Calculated properties

H at the Au Σ11 (113) symmetric tilt GB with [1-10] tilt axis (fcc), area per solute atom of 0.71 nm²
functional: GGA-PBEsol
remark: the same calculation in r2SCAN missed its lab check
segregation energy from an interstitial site in bulk Au (negative if bound) (most stable site): -0.23 eV